Simulation summary

According to optB86b-vdW, neutral Li_i in Rb2AuCl (space group R-3m) (relative to the pure elements, supercell of 28 atoms) (remark: doubtful: it includes the strain energy of another functional's geometry) has a defect formation enthalpy ΔHf of 0.15 eV.
According to r2SCAN+SOC, neutral V_Pd in ZrPd2Sb (space group P63/mmc) (relative to the pure elements, supercell of 32 atoms) (remark: doubtful: it includes the strain energy of another functional's geometry) has a defect formation enthalpy ΔHf of 0.93 eV.
According to DFT-r2SCAN, neutral V_Rh in Mg4RhGa (space group I4/mcm) (relative to the pure elements, supercell of 24 atoms) (remark: doubtful) has a defect formation enthalpy ΔHf of 2.18 eV.
According to MACE-MPA-0 (machine-learned potential), neutral Ba_i in BaRhPd2Ga4 (space group R-3m) (relative to the pure elements, supercell of 32 atoms) has a defect formation enthalpy ΔHf of 3.42 eV.
At the DFT (LDA) level, neutral Bi_Na (site 2 of 2) in Na4Ag2SbBi (space group Amm2) (relative to the pure elements, supercell of 32 atoms) (remark: doubtful: it includes the strain energy of another functional's geometry) shows a defect formation enthalpy ΔHf of 1.25 eV.
According to DFT (LDA), neutral V_In (site 2 of 4) in Mg2In9Sn (space group P4/mmm) (relative to the pure elements, supercell of 24 atoms) (remark: doubtful: it includes the strain energy of another functional's geometry) has a defect formation enthalpy ΔHf of 0.60 eV.
At the PET-OMAD-S (machine-learned potential) level, neutral Si_Ge (site 3 of 7) in ordered Ge1.75Si0.25C (space group P3m1) (relative to the pure elements, supercell of 36 atoms) shows a defect formation enthalpy ΔHf of -0.61 eV.
According to DFT-PBEsol, a neutral B-on-Ni antisite (12-fold site) in Ni6BSi2 (space group P31m) (27-atom cell, from the pure elements) has a defect formation enthalpy ΔHf of 1.52 eV.
At the MACE-MPA-0 (machine-learned potential) level, neutral V_Ti (site 2 of 3) in NbTi3O8 (space group Pmm2) (relative to the pure elements, supercell of 24 atoms) shows a defect formation enthalpy ΔHf of 9.74 eV.
At the DFT-HSE06 level, neutral V_Ge (next to 3 Si and 1 Sn) in SnSi2Ge3 (space group P21) (relative to the pure elements, supercell of 24 atoms) (remark: doubtful: it includes the strain energy of another functional's geometry) shows a defect formation enthalpy ΔHf of 2.42 eV.
According to PET-OMAD-S (machine-learned potential), neutral Ru_Hf in Hf4Ru7Ge6 (space group Im-3m) (relative to the pure elements, supercell of 34 atoms) has a defect formation enthalpy ΔHf of 3.91 eV.
At the DFT-PBEsol level, neutral V_Se (site 5 of 5) in MgZn5SSe5 (space group Cm) (relative to the pure elements, supercell of 36 atoms) shows a defect formation enthalpy ΔHf of 3.59 eV.
At the DFT-PBEsol level, neutral V_La (next to 1 Ge, 2 S and 3 Te) in La8GeTe4S3 (space group R-3m) (relative to the pure elements, supercell of 32 atoms) shows a defect formation enthalpy ΔHf of 3.10 eV.
At the PET-MAD-S 1.6 (machine-learned potential) level, neutral V_Pt (next to 4 S and 2 Se) in Pt2S2SeTe (space group P2/m) (relative to the pure elements, supercell of 24 atoms) (remark: doubtful: it includes the strain energy of another functional's geometry) shows a defect formation enthalpy ΔHf of 3.07 eV.
According to PET-OMAD-S (machine-learned potential), a neutral Te vacancy (next to 1 Cd and 3 Mg) in Mg2Cd3S3Te2 (space group Cm) (30-atom cell, from the pure elements) has a defect formation enthalpy ΔHf of 2.78 eV.
According to DFT-PBEsol, neutral Ba_i in BaCoSi (space group P4/nmm) (relative to the pure elements, supercell of 24 atoms) has a defect formation enthalpy ΔHf of 2.09 eV.
According to PBEsol+D3(BJ), neutral V_S in Ba4Bi2S (space group C2/m) (relative to the pure elements, supercell of 28 atoms) (remark: doubtful: it includes the strain energy of another functional's geometry) has a defect formation enthalpy ΔHf of 4.60 eV.
According to mBEEF, neutral Ga_Hf (4-fold site) in Hf6ZnGa2 (space group P-62m) (relative to the pure elements, supercell of 27 atoms) (remark: doubtful: it includes the strain energy of another functional's geometry) has a defect formation enthalpy ΔHf of -0.49 eV.
At the DFT-r2SCAN level, neutral V_Zn (13-fold site) in Au2CuZn4 (space group R-3m) (relative to the pure elements, supercell of 28 atoms) shows a defect formation enthalpy ΔHf of 0.84 eV.
According to DFT-HSE06, neutral V_Al (13-fold site) in RuGa2Al6 (space group P31m) (relative to the pure elements, supercell of 27 atoms) (remark: doubtful: it includes the strain energy of another functional's geometry) has a defect formation enthalpy ΔHf of 0.69 eV.
At the optB88-vdW level, neutral O_i in WMoS2Se2 (space group P-6m2) (relative to the pure elements, supercell of 36 atoms) (remark: doubtful: it includes the strain energy of another functional's geometry) shows a defect formation enthalpy ΔHf of -0.61 eV.
According to r2SCAN+D3(BJ)-ATM, a neutral Al vacancy in InAlPAs (space group I212121) (32-atom cell, from the pure elements) (remark: doubtful: it includes the strain energy of another functional's geometry) has a defect formation enthalpy ΔHf of 5.03 eV.
According to DFT-PBEsol, a neutral Cd vacancy in Cd4OF6 (space group P42/nmc) (44-atom cell, from the pure elements) has a defect formation enthalpy ΔHf of 6.22 eV.
According to DFT-PBEsol, a neutral O vacancy (site 2 of 4) in CSiO4 (space group P21) (24-atom cell, from the pure elements) has a defect formation enthalpy ΔHf of 4.49 eV.